crystal	symmetry	case	functional	density of electronic states g(E) within roughly 0.4 eV on either side of the Fermi level [states/eV per atom]
Ca2RuZn3	R-3m	Na incorporated on the Ca sublattice, 1 of 8 replaced	r2SCAN+rVV10+SOC	0.428
Cr4AuGaC2	P-6m2	neutral C monovacancy, 32-atom supercell	HSE06 hybrid DFT	0.453